DFT results

1. AgCuIn₂ [No. 156]: SevenNet-0 (machine-learned potential) volume 20.6 Å³ per atom